Calculated properties

As measured, YPO4 (xenotime) has a refractive index of 1.72 (at 589 nm, mineral). As measured, YPO4 (xenotime, I41/amd) has a size of the birefringence of 0.095 (at 589 nm). r2SCAN shifted to the HSE06 gap gives hexagonal YPO4 (space group P6222) a refractive index n (λ → ∞) of 1.65, a high-frequency dielectric constant ε∞ of 2.71, a real refractive index (589 nm) of 1.66, a long-wavelength birefringence of 0.048, an optical birefringence at 589 nm of 0.051 and an Abbe's number of 66.
r2SCAN+U shifted to the HSE06 gap predicts that rhombohedral MnCr2SnO6 (space group R3, No. 146) has a refractive index n (λ → ∞) of 2.15, a high-frequency dielectric constant ε∞ of 4.63, a real refractive index (589 nm) of 2.22, a long-wavelength birefringence of 0.019, an optical birefringence at 589 nm of 0.016 and an Abbe's number of 21.